Ag4MgNi3O8 (silver magnesium nickel oxide) (R-3m), (10-11) facet, slab: large; BEEF-vdW, on RPBE's structures; BEEF-vdW oxygen adsorption energy E_ads 2.82 eV; adsorption energy ΔE_ads of OOH calculated with the BEEF-vdW functional 3.61 eV; BEEF-vdW adsorption energy difference E_ads(O) − E_ads(OOH) -0.79 eV
YB6 (yttrium boride) (Pm-3m), (111) facet; BEEF-vdW, on RPBE's structures; BEEF-vdW oxygen adsorption energy E_ads -1.51 eV
Hf2Zr2Pb2C3 (P-3m1), (0001) surface, slab: large; BEEF-vdW, on RPBE's structures; BEEF-vdW oxygen adsorption energy E_ads 1.66 eV
LuScAs2 (lutetium scandium arsenide) (R-3m), (10-14) facet, slab: large; BEEF-vdW, on RPBE's structures; BEEF-vdW oxygen adsorption energy E_ads 0.14 eV
KHf2Ta6C4Se8(0001) (P-3m1), slab: large; BEEF-vdW, on RPBE's structures; BEEF-vdW oxygen adsorption energy E_ads 2.11 eV
Hf2Zr2C3Bi2(0001) (P-3m1), slab: large; BEEF-vdW, on RPBE's structures; BEEF-vdW oxygen adsorption energy E_ads 2.50 eV
intermetallic MgPt2Sn3(101) (P-4m2), slab: large; BEEF-vdW, on RPBE's structures; BEEF-vdW oxygen adsorption energy E_ads 0.40 eV; adsorption energy ΔE_ads of CO calculated with the BEEF-vdW functional -0.83 eV; BEEF-vdW adsorption energy difference E_ads(O) − E_ads(CO) 1.23 eV
intermetallic IrCu2Zn(0001) (R3m), slab: large; BEEF-vdW, on RPBE's structures; BEEF-vdW oxygen adsorption energy E_ads 0.46 eV; adsorption energy ΔE_ads of CO calculated with the BEEF-vdW functional -0.67 eV; BEEF-vdW adsorption energy difference E_ads(O) − E_ads(CO) 1.13 eV
Ge2Ru3O10 (Cmmm), (100) surface, slab: large; BEEF-vdW, on RPBE's structures; BEEF-vdW oxygen adsorption energy E_ads 3.61 eV; adsorption energy ΔE_ads of OOH calculated with the BEEF-vdW functional 3.85 eV; BEEF-vdW adsorption energy difference E_ads(O) − E_ads(OOH) -0.24 eV
Ta8C7 (tantalum carbide) (Fm-3m), (100) facet, slab: large; BEEF-vdW, on RPBE's structures; BEEF-vdW oxygen adsorption energy E_ads -1.39 eV
intermetallic TaNi2Pd(001) (P21/m); BEEF-vdW, on RPBE's structures; BEEF-vdW oxygen adsorption energy E_ads -0.98 eV; BEEF-vdW carbon adsorption energy E_ads 3.10 eV; ΔE_C* − ΔE_O* from BEEF-vdW 4.07 eV
1T-TaSe2 (P-3m1), (0001) surface, slab: large; BEEF-vdW, on RPBE's structures; BEEF-vdW oxygen adsorption energy E_ads 2.88 eV; adsorption energy ΔE_ads of OOH calculated with the BEEF-vdW functional 4.65 eV; BEEF-vdW adsorption energy difference E_ads(O) − E_ads(OOH) -1.76 eV
Mn(110) (I-43m); BEEF-vdW, on RPBE's structures (remark: relaxed again to an a axis 7% shorter than its try's); BEEF-vdW oxygen adsorption energy E_ads -1.80 eV